DFT results

| crystal | system | method | remark | result |
|---|---|---|---|---|
| gaseous Hf(SiMe3)(OMe)3 | name: trimethoxo(trimethylsilyl)hafnium | ωB97M-V//ωB97X-D3(BJ) | the ion is at best metastable | weight of Hf-centered 5d orbitals in the relaxed anion's excess-electron orbital 55 %; weight of Hf-centered 6s orbitals in the relaxed anion's excess-electron orbital 17 %; weight of Si-centered 3p orbitals in the relaxed anion's excess-electron orbital 5 %; portion of the geometry-optimised anion's extra-electron orbital falling outside the shells occupied in the free atoms 11 %; r_rms (added-electron orbital, anion at its optimized geometry) 2.2 Å |
| gaseous HfCl2(OH)2 | name: dichlorodihydroxohafnium | ωB97M-V//ωB97X-D3(BJ) | - | weight of Hf-centered 5d orbitals in the relaxed anion's excess-electron orbital 56 %; weight of Hf-centered 6s orbitals in the relaxed anion's excess-electron orbital 32 %; portion of the geometry-optimised anion's extra-electron orbital falling outside the shells occupied in the free atoms 6 %; r_rms (added-electron orbital, anion at its optimized geometry) 1.8 Å |
| gaseous HfI | name: hafnium monoiodide | ωB97M-V//ωB97X-D3(BJ) | - | weight of Hf-centered 5d orbitals in the relaxed anion's excess-electron orbital 87 %; portion of the geometry-optimised anion's extra-electron orbital falling outside the shells occupied in the free atoms 9 %; r_rms (added-electron orbital, anion at its optimized geometry) 1.7 Å |
| gaseous HfCp2F | name: bis(cyclopentadienyl)fluorohafnium | ωB97M-V//ωB97X-D3(BJ) | - | weight of Hf-centered 5d orbitals in the relaxed anion's excess-electron orbital 56 %; weight of C-centered 2p orbitals in the relaxed anion's excess-electron orbital 26 %; weight of Hf-centered 6s orbitals in the relaxed anion's excess-electron orbital 14 %; r_rms (added-electron orbital, anion at its optimized geometry) 2.1 Å |
| gaseous HfF4(PMe3) | name: tetrafluoro(trimethylphosphine)hafnium | ωB97M-V//ωB97X-D3(BJ) | the ion is at best metastable | weight of Hf-centered 5d orbitals in the relaxed anion's excess-electron orbital 42 %; weight of Hf-centered 6s orbitals in the relaxed anion's excess-electron orbital 16 %; weight of P-centered 3p orbitals in the relaxed anion's excess-electron orbital 8 %; weight of F-centered 2p orbitals in the relaxed anion's excess-electron orbital 5 %; weight of C-centered 2p orbitals in the relaxed anion's excess-electron orbital 4 %; portion of the geometry-optimised anion's extra-electron orbital falling outside the shells occupied in the free atoms 20 % |
| gaseous HfCpCl | name: chloro(cyclopentadienyl)hafnium | ωB97M-V//ωB97X-D3(BJ) | - | weight of Hf-centered 5d orbitals in the relaxed anion's excess-electron orbital 75 %; weight of C-centered 2p orbitals in the relaxed anion's excess-electron orbital 12 %; weight of Hf-centered 6s orbitals in the relaxed anion's excess-electron orbital 8 %; portion of the geometry-optimised anion's extra-electron orbital falling outside the shells occupied in the free atoms 5 %; r_rms (added-electron orbital, anion at its optimized geometry) 1.8 Å |
| gaseous HfCl3(OSiMe3) | name: trichloro(trimethylsiloxo)hafnium | ωB97M-V//ωB97X-D3(BJ) | - | weight of Hf-centered 5d orbitals in the relaxed anion's excess-electron orbital 59 %; weight of Hf-centered 6s orbitals in the relaxed anion's excess-electron orbital 24 %; weight of Cl-centered 3p orbitals in the relaxed anion's excess-electron orbital 7 %; portion of the geometry-optimised anion's extra-electron orbital falling outside the shells occupied in the free atoms 8 %; r_rms (added-electron orbital, anion at its optimized geometry) 1.8 Å |
| gaseous Hf(MeCp)(NMe2) | name: (dimethylamido)(methylcyclopentadienyl)hafnium | ωB97M-V//ωB97X-D3(BJ) | - | weight of Hf-centered 5d orbitals in the relaxed anion's excess-electron orbital 76 %; weight of C-centered 2p orbitals in the relaxed anion's excess-electron orbital 13 %; weight of Hf-centered 6s orbitals in the relaxed anion's excess-electron orbital 6 %; r_rms (added-electron orbital, anion at its optimized geometry) 1.9 Å |
| gaseous HfCl3 | name: hafnium trichloride | ωB97M-V//ωB97X-D3(BJ) | - | weight of Hf-centered 5d orbitals in the relaxed anion's excess-electron orbital 52 %; weight of Hf-centered 6s orbitals in the relaxed anion's excess-electron orbital 42 %; portion of the geometry-optimised anion's extra-electron orbital falling outside the shells occupied in the free atoms 6 %; r_rms (added-electron orbital, anion at its optimized geometry) 2.0 Å |